DFT results

| Crystal | Symmetry | System | Functional | Remark | Result |
|---|---|---|---|---|---|
| monoclinic AsP$_{3}$ | Cm | Sb substitutional on As, substitution level 1/12 | rVV10 | - | electronic DOS in a window of about ±0.4 eV centered on the Fermi energy 0.173 states/eV per atom |
| rhombohedral Al$_{6}$Ti$_{7}$ | R$\bar{3}$m | neutral Ti vacancy defect (15-fold site), 52-atom supercell | DFT-r2SCAN | - | electronic DOS in a window of about ±0.4 eV centered on the Fermi energy 0.788 states/eV per atom |
| orthorhombic IrWNb$_{6}$ | Amm2 | - | PET-OMat-S (machine-learned potential) | - | incompressibility 210 GPa |
| monoclinic In$_{4}$Sr$_{3}$Ge$_{2}$ | C2/m | - | PET-OMAD-S (machine-learned potential) | - | polycrystalline shear modulus in the Voigt-Reuss-Hill approximation 24.68 GPa; E$_{Hill}$ 61.04 GPa; Poisson's ratio (Voigt–Reuss–Hill average) 0.237; polycrystalline longitudinal elastic wave velocity v$_{l}$ 3.509 km/s; isotropic aggregate V$_{S}$ 2.061 km/s; Debye characteristic temperature from elastic data 225.2 K |
| tetragonal Ni$_{14}$MnAs | P4/mmm | neutral Ni vacancy defect (site 3 of 5), pure-element reservoirs, 32-atom supercell | DFT-PBEsol | - | formation enthalpy 1.84 eV |
| monoclinic Cu$_{2}$Ag$_{3}$LiP$_{2}$S$_{8}$ | C2 | - | DFT-r2SCAN | - | m$_{e}$* 0.26 m_0 |
| monoclinic Ni$_{5}$Ir | Cm | - | DFT-HSE06 | - | magnetization M 0.83 μ_B/atom |
| (100)-oriented tetragonal ZnBeGe$_{2}$As$_{4}$ surface | I$\bar{4}$2m | thickness t = 5.5 Å | HISS | doubtful: it includes the strain energy of another functional's geometry | surface energy γ 1.07 J/m² |
| CaY2Cu2Al7 | R-3m | Cd substituting for Al (6-fold site), 1 in 28 | DFT (LDA) | - | electronic DOS in a window of about ±0.4 eV centered on the Fermi energy 0.420 states/eV per atom |
| Sc2TaNbGe2 | P-4m2 | - | DFT-r2SCAN | - | electronic DOS in a window of about ±0.2 eV centered on the Fermi energy 0.919 states/eV per atom |
| (100)-oriented orthorhombic CdCaBaSb$_{2}$ surface | Cmc2$_{1}$ | thickness t = 9.4 Å | DFT (LDA) | doubtful: it includes the strain energy of another functional's geometry | surface energy γ 0.76 J/m² |
| (010)-oriented monoclinic Cu$_{5}$Sb surface | C2/m | thickness t = 5.6 Å | EV93 | - | electronic DOS in a window of about ±0.2 eV centered on the Fermi energy 0.322 states/eV per atom |